First-principles data

DD-PBE0 on HSE06 geometries gives the Nb-F pair (Nb_Hf–F_i) in m-HfO2 (spin-1/2 center with charge -1 and roughly C1 symmetry) a total spin-up minus spin-down population of the F atoms of 0.01 electrons, a total spin-up minus spin-down population of the Hf atoms of 0.02 electrons, a total spin-up minus spin-down population of the Nb atoms of 0.80 electrons and a total spin-up minus spin-down population of the O atoms of 0.17 electrons.
DD-PBE0 on HSE06 geometries predicts that the F-Si pair (F_O–Si_Hf) in hafnon (HfSiO4) (spin-1/2 center with charge +2 and roughly C1 symmetry) has a total spin-up minus spin-down population of the F atoms of 0.00 electrons, a total spin-up minus spin-down population of the Hf atoms of -0.01 electrons, a total spin-up minus spin-down population of the O atoms of 1.03 electrons and a total spin-up minus spin-down population of the Si atoms of -0.02 electrons.